Calculations on tetragonal LiBSe2 [I-42d, tetragonal] (-0.5% axial strain in the [001] direction) with r2SCAN yield a reciprocal of the direction-averaged inverse hole effective mass of 0.390 m_e, a median ħω of optical transitions of 6.383 eV, an energy relative to the unstrained structure of 0.070 meV/atom and a stress along the uniaxial loading direction (positive for tension) of -0.208 GPa.

Calculations on InGaMgO4 [R3m] (-1.6% biaxial strain in the (0001) plane) with r2SCAN (remark: doubtful) yield a reciprocal of the direction-averaged inverse hole effective mass of 2.649 m_e.

With LDA, we obtain for monoclinic K2AlGaS4 [C2, monoclinic] a reciprocal of the direction-averaged inverse hole effective mass of 1.559 m_e.

Calculations on monoclinic BaSrZr2As4O16 [C2/m, monoclinic] (applied [010]–[001] shear of +2.4%) with r2SCAN (remark: doubtful) yield a reciprocal of the direction-averaged inverse hole effective mass of 4.146 m_e.

Calculations on trigonal YLuAl2O6 [P-3m1, trigonal] (+2% [1-100] uniaxial strain, lateral dimensions fixed) with TASK yield a reciprocal of the direction-averaged inverse hole effective mass of 1.409 m_e.

Calculations on In2ScB2N5 [R3m] with LAK (remark: doubtful) yield a reciprocal of the direction-averaged inverse hole effective mass of 0.671 m_e.

Calculations on orthorhombic C26H18N4Ni [Cmc21, orthorhombic] (pressure: 4.5 GPa) with r2SCAN yield a reciprocal of the direction-averaged inverse hole effective mass of 1.877 m_e.

Calculations on monoclinic C6H4BrNO [P21, monoclinic] (pressure: 2 GPa) with r²SCAN+D4 (remark: doubtful) yield a reciprocal of the direction-averaged inverse hole effective mass of 4.377 m_e.

Calculations on tetragonal La2LuAlO6 [I4/m, tetragonal] with PBEsol (remark: doubtful) yield a reciprocal of the direction-averaged inverse hole effective mass of 1.215 m_e.

Calculations on triclinic C10H10Br2N2 [P-1, triclinic] (pressure: 1 GPa) with EV93 yield a reciprocal of the direction-averaged inverse hole effective mass of 3.503 m_e.

Calculations on monoclinic C5FeO5 [C2/c, monoclinic] (+2% (001) biaxial strain) with HSE06+D3 (remark: doubtful: two programs disagree under rVV10) yield a reciprocal of the direction-averaged inverse hole effective mass of 7.341 m_e.

Calculations on a 2D sheet of InGa2TeSe2 (uniaxial strain εyy = +2%, y in-plane and ⊥ shortest lattice vector) with LDA yield a reciprocal of the direction-averaged inverse hole effective mass of 0.217 m_e, an energy relative to the unstrained structure of 2.410 meV/atom and a uniaxial stress (tension positive) of 1.172 N/m.